Simulation summary

Formula & Symmetry & Theory & Static dielectric constant ε_0 \\
\hline
AcBr3 & P63/m & r2SCAN and r2SCAN+rVV10 & 8 \\
ZrSnO4 & C2/c & DFT-r2SCAN & 22 \\